We ran mBJ on O substituting for F in Fr2NaTlF6 [Fm-3m] (16.7% O) and found that its net spin magnetic moment per cell is 1 μB and its largest on-site spin moment is 0.913 μB.
When Mn substituting for Sn in rock-salt SnTe [Fm-3m] (1 in 16) is calculated with HSE06, the net spin magnetic moment per cell is 5 μB and the largest on-site spin moment is 4.504 μB.
When a neutral indium monovacancy in In₂STe₂ [Fdd2] (simulation box of 30 atoms) is calculated with PBEsol, the net spin magnetic moment per cell is 1 μB and the largest on-site spin moment is 0.286 μB.
When yttrium-site hafnium in Y₆MoO₁₂ [R3̄] (1 out of 12) is calculated with WC, the net spin magnetic moment per cell is 1 μB.